compound & method & remark & thermochemical reaction threshold ΔE(0 K) [eV] \\
\hline
dissociative attachment process e + PtS2 → S⁻ + PtS in the gas phase & PBE0-D3(BJ)//ωB97X-D3(BJ) & not checked against measurements & 1.39 \\
ionizing electron–Hf(SiCl3)Cl3 collision in the gas phase that yields the HfCl3 cation, a neutral SiCl3 fragment and 2 free electrons & B2GP-PLYP-D3(BJ)//ωB97X-D3(BJ) & not checked against measurements & 10.63 \\
gas-phase ion-pair formation e⁻ + Ir(EtCp)(C2H4) → Ir(EtCp)⁻ + C2H4⁺ + e⁻ & B2GP-PLYP-D3(BJ)//ωB97X-D3(BJ) & not checked against measurements & 12.40 \\
gas-phase ion-pair formation e⁻ + ZrCp(OH) → ZrCp⁺ + OH⁻ + e⁻ & PBE0-D3(BJ)//ωB97X-D3(BJ) & not checked against measurements & 9.34 \\